We ran HLE16 on ordered Sc₀.₂₅In₀.₅Ga₀.₂₅N (space group Cmmm) (remark: doubtful) and found that its hole mass (harmonic mean over directions) is 0.733 m_e. When Al₅GaN₅As (space group P1) (-1.2% biaxial strain in the (001) plane) is calculated with r2SCAN, the hole mass (harmonic mean over directions) is 0.773 m_e, the energy relative to the unstrained cell is 3.371 meV/atom and the mean in-plane stress, positive in tension is -3.740 GPa. We ran r2SCAN+D3(BJ) on SrAu₂F₁₂ (space group P4̄m2) (remark: doubtful) and found that its hole mass (harmonic mean over directions) is 3.818 m_e. We ran LDA on Al₃N₂As (space group Cmc2₁) (+0.75% biaxial strain in the (001) plane) and found that its hole mass (harmonic mean over directions) is 0.959 m_e. We ran r2SCAN+rVV10 on CAl₄Cl₆O (space group R3m) (remark: doubtful) and found that its hole mass (harmonic mean over directions) is 1.534 m_e. When GaAlBP₃ (space group Cm) is calculated with SCAN, the hole mass (harmonic mean over directions) is 0.293 m_e. When MgHg₂Te₃ (space group Imm2) is calculated with LMBJ, the hole mass (harmonic mean over directions) is 0.227 m_e. We ran rVV10 on CH3N3O2S (space group P-1) (+3% uniaxial strain along [001], other dimensions held) (remark: doubtful) and found that its hole mass (harmonic mean over directions) is 4.875 m_e. When CBrN (space group R3m) is calculated with LDA, the hole mass (harmonic mean over directions) is 1.324 m_e. We ran PBEsol on Rb₂PbS₂ (space group Ibam) and found that its hole mass (harmonic mean over directions) is 2.753 m_e. When CsKVF₂Br₄ (space group I4̄m2) is calculated with r2SCAN, the hole mass (harmonic mean over directions) is 4.075 m_e and the largest spin moment on one atom is 0.984 μB. We ran PBEsol on ilmenite-type ZnSiO₃ and found that its hole mass (harmonic mean over directions) is 2.213 m_e.